Calculated properties

HSE06 ΔSCF on r²SCAN geometries run on amorphous mixed oxide of indium, gallium and zinc in the atomic proportions 1:3:2, O atom (neighbours Ga at 1.86 Å (which has 4 O), Ga at 1.91 Å (4 O), Zn at 1.98 Å (4 O), Ga at 2.29 Å (6 O); 3.93 Å from the defect) at interstitial H (charge -1; as H on metal; nearest metals In at 1.7 Å, Zn at 1.9 Å, Ga at 2.3 Å, Ga at 2.9 Å and In at 3.3 Å) (remark: not checked against measurements; a learned potential made the glass; usually not the lowest form at this charge; without the cell's charged background, about 0.2 eV higher per unit of positive charge) finished: O 1s chemical shift in binding energy, referenced to the average of all O sites in the defect-free film = 0.06 eV
HSE06 ΔSCF on r²SCAN geometries run on amorphous InGaZnO4 generated with a cooling rate of 270 K/ps, O atom (neighbours Zn at 1.93 Å (which has 4 O), Zn at 2.05 Å (4 O), In at 2.18 Å (6 O), In at 2.39 Å (6 O); 2.59 Å from the defect) at an O vacancy (charge 0; the missing O was bonded to 1 In, 1 Ga and 2 Zn; nearest metals Ga at 1.5 Å, Zn at 1.8 Å, In at 2.3 Å, Zn at 2.6 Å and Ga at 3.4 Å) (remark: not checked against measurements; a learned potential made the glass; the structure isn't a minimum in HSE06; includes a lasting rearrangement of the glass) finished: O 1s chemical shift in binding energy, referenced to the average of all O sites in the defect-free film = -0.37 eV
HSE06 ΔSCF on r²SCAN geometries run on amorphous ternary oxide containing gallium and zinc in a mole ratio of 5 to 1, O atom (of a hydroxyl; neighbours Ga at 1.86 Å (which has 4 O), Ga at 1.90 Å (5 O); H at 0.983 Å; 0.98 Å from the defect) at interstitial H (charge +1; as a hydroxyl; nearest metals Ga at 2.4 Å, Ga at 2.6 Å, Ga at 2.6 Å, Ga at 2.8 Å and Ga at 3.4 Å) (remark: a learned potential made the glass; includes a lasting rearrangement of the glass; without the cell's charged background, about 0.2 eV higher per unit of positive charge) finished: O 1s chemical shift in binding energy, referenced to the average of all O sites in the defect-free film = 1.36 eV
r²SCAN ΔSCF run on MIM structure with a monoclinic HfO2(010) dielectric, TiN(001) electrodes and 3.7 × 10¹⁴ cm⁻² of excess O, O atom (bonded to 2 Ti at 1.80 to 2.65 Å and 1 Hf at 1.96 Å; bonded to the added Ti; 1.8 Å into the monoclinic HfO2(010) from the electrode's outer plane) at Ti on Hf's site (3.2 Å into the monoclinic HfO2(010) from the electrode's outer plane) in a stack (remark: atoms' shifts narrowly missed their lab check; one small model of the interface) finished: ΔEB(O 1s) relative to the same atom in the defect-free system = -0.56 eV
PBEsol ΔSCF on r²SCAN geometries run on ordered Hf0.5Zr0.5O2 (space group Pc, #7), C–vacancy defect pair (C(O)–Va(O)), polar orthorhombic phase, Hf and Zr in alternate (001) planes, charge -2, on the O site with 2 Hf at 2.13 to 2.25 Å and 2 Zr at 2.13 to 2.26 Å and the O site with 2 Hf at 2.12 to 2.24 Å and 2 Zr at 2.15 to 2.26 Å, atom: O with 1 Hf at 2.10 Å and 2 Zr at 2.12 Å, 2.9 Å from the defect (remark: such values missed their lab check) finished: ΔEB(O 1s) relative to the same site in the perfect lattice = -0.51 eV, O 1s XPS chemical shift vs. the mean of all oxygen sites in the defect-free crystal = -0.73 eV
r²SCAN ΔSCF on HSE06 geometries run on Al2O3 on 4H-SiC(0001), O atom (bonded to 1 C at 1.42 Å and 1 Al at 1.69 Å with an angle of 164°; 0.5 Å into the amorphous Al2O3 from the interface at the C face (000-1) of 4H-SiC) in a stack (remark: atoms' shifts narrowly missed their lab check; one small model of the interface) finished: O 1s binding energy shift relative to the average inside the amorphous Al2O3 = -0.65 eV
r²SCAN ΔSCF on HSE06 geometries run on a-HfO2 on a-SiO2, O atom (bonded to 2 Si at 1.63 Å with an angle of 130°; 5.9 Å into the amorphous SiO2 from the interface) in a stack (remark: atoms' shifts narrowly missed their lab check; one small model of the interface; includes this model's interface dipole) finished: O 1s binding energy shift relative to the average inside the amorphous HfO2 = 1.93 eV
LAK ΔSCF on r²SCAN geometries run on amorphous mixed oxide of indium, gallium and zinc in the atomic proportions 3:1:1, O atom (of a hydroxyl; neighbours In at 2.24 Å (which has 5 O), In at 2.33 Å (6 O), In at 2.37 Å (6 O), Zn at 2.49 Å (5 O); H at 0.972 Å; 0.97 Å from the defect) at interstitial H (charge +1; as a hydroxyl; nearest metals Zn at 2.5 Å, In at 2.7 Å, Zn at 2.7 Å, In at 2.8 Å and Zn at 2.8 Å) (remark: a learned potential made the glass; without the cell's charged background, about 0.2 eV higher per unit of positive charge) finished: O 1s chemical shift in binding energy, referenced to the average of all O sites in the defect-free film = 1.29 eV